Calculations on V_{Se}⁰ (next to 2 Hf and 1 Zr) in ordered Hf0.5Zr0.5Se1.5Te0.5 (C2/m) (36-atom supercell, referenced to the pure elements) with rMS-RPBEl (remark: doubtful: it includes the strain energy of another functional's geometry) yield an energy of formation of 2.5 eV.
With LDA, we obtain for a neutral Mg vacancy (next to 3 S and 1 Se) in Mg3Zn4S2Se5 (R3m) (42-atom cell, from the pure elements) (remark: doubtful: it includes the strain energy of another functional's geometry) an energy of formation of 6.1 eV.